Simulation summary

YInAlAs3 (space group I4mm); DFT (PBEsol); volume: 22 Å³ per atom
Pt4SSe5Te2 (space group P3m1); PBE+D3(BJ); volume: 20 Å³ per atom